Calculated properties

We ran r2SCAN on TiPdPtIn [F-43m] and found that its Ti 3d projected DOS at the Fermi level (states/eV per Ti atom) is 1.67, its Pd 4d projected DOS at the Fermi level (states/eV per Pd atom) is 0.43, its Pt 5d projected DOS at the Fermi level (states/eV per Pt atom) is 0.39, its In 5s projected DOS at the Fermi level (states/eV per In atom) is 0.035 and its In 5p projected DOS at the Fermi level (states/eV per In atom) is 0.39.
When orthorhombic Ca3CoN3 [Cmcm, #63] is calculated with r2SCAN, the energy offset ΔE to the next same-spin valence band is 0.21 eV.
We ran r2SCAN on tetragonal SrMg2AuSi [I4mm, #107] and found that its C11 is 109 GPa, its C12 is 21.9 GPa, its C13 is 41.7 GPa, its C33 is 103 GPa, its C44 is 33.1 GPa and its C66 is 34.1 GPa.
When monoclinic CsTiP2S8 [Cc, #9] is calculated with r2SCAN+rVV10, the 5p-projected electron count per Cs site in the occupied bands is 6.0, the occupied Cs 5p band center relative to the valence band maximum is -7.32 eV, the 3d-projected electron count per Ti site in the occupied bands is 2.6, the occupied Ti 3d band center relative to the valence band maximum is -2.39 eV, the 3p-projected electron count per P site in the occupied bands is 2.8 and the 3p-projected electron count per S site in the occupied bands is 4.5.